PtSnNb2S8, neutral Pt on the Nb site (PtNb) (site 2 of 2) in a sheet, 36-atom host supercell, chemical potentials taken from the elemental phases by mBEEF (remark: doubtful: it includes the strain energy of another functional's geometry) -> energy of formation 2.2 eV
NiCo2Te4 (I41/amd), neutral Co-on-Ni antisite, 28-atom cell, from the pure elements by optB86b-vdW (remark: doubtful: it includes the strain energy of another functional's geometry) -> energy of formation 0.5 eV
Ca2NCl (P6_3/mmc, no. 194), neutral Cl on the N site (ClN), 32-atom host supercell, chemical potentials taken from the elemental phases by r²SCAN (remark: doubtful) -> energy of formation 1.4 eV
LiCaSb (Pnma, no. 62), neutral Li vacancy (VLi), 24-atom host supercell, chemical potentials taken from the elemental phases by r²SCAN -> energy of formation 1.7 eV
NiAu2Zn (P4/mmm, no. 123), neutral N in an interstitial position (N_i), 32-atom host supercell, chemical potentials taken from the elemental phases by mBEEF (remark: doubtful: it includes the strain energy of another functional's geometry) -> energy of formation 2.3 eV
BaSr15 (P4/mmm, no. 123), neutral Sr vacancy (VSr) (site 3 of 7), 32-atom cell, Sr-rich growth conditions by optB88-vdW (remark: doubtful: it includes the strain energy of another functional's geometry) -> energy of formation 1.1 eV
Sr2Ag3GaAl4 (P-4m2, no. 115), neutral Ag vacancy (VAg) (4-fold site), 30-atom host supercell, chemical potentials taken from the elemental phases by r²SCAN -> energy of formation 0.9 eV
WAl3 (C2/m, no. 12), neutral H in an interstitial position (H_i), 32-atom cell, W-rich growth conditions by PBEsol -> energy of formation 0.3 eV